Calculations on the (Fe_{Ga}–Be_{i}) defect complex in gallium(III) nitride (charge +1, spin 2, about Cs symmetry, nucleus: Ga with 4 N at 1.92 to 1.96 Å, 2.98 Å from the atom with the most spin, mean of 2 alike) with PBEsol on HSE06 geometries yield a quadrupole coupling eQVzz/h of ⁶⁹Ga of 5.53 MHz and a net spin on the atom (in its Voronoi cell) of 0.013 electrons.
Calculations on a vacancy of O in InGaZnO4 [P2/m] (Ga and Zn ordered in rows, charge +1, spin 1/2, on the O site with 3 In and 1 Zn at a mean 2.12 Å, about Cs symmetry, nucleus: Ga with 5 O at 1.86 to 2.13 Å, 3.59 Å from the atom with the most spin, mean of 2 alike) with DD-PBE0 on HSE06 geometries (remark: this charge is never the stable one) yield a quadrupole coupling eQVzz/h of ⁶⁹Ga of 15.0 MHz and a net spin on the atom (in its Voronoi cell) of 0.005 electrons.
With PBEsol on HSE06 geometries, we obtain for the (Ti_{Ga}–V_{Ga}) defect complex in monoclinic gallia (charge +1, spin 1/2, on the Ga site with 4 O at a mean 1.84 Å and the Ga site with 4 O at a mean 1.84 Å, about C2 symmetry, nucleus: Ga with 6 O at 1.91 to 2.09 Å, 4.48 Å from the atom with the most spin, mean of 2 alike) (remark: the ground state is unsure; may be spin-contaminated) a quadrupole coupling eQVzz/h of ⁶⁹Ga of -12.7 MHz and a net spin on the atom (in its Voronoi cell) of 0.003 electrons.